{"compound": "zinc silicate-III", "space_group": "No. 62", "method": "G₀W₀@r2SCAN, with spin-orbit coupling where it matters, averaged at 300 K, over all directions", "average hole effective mass (G0W0) [m₀]": 2.12}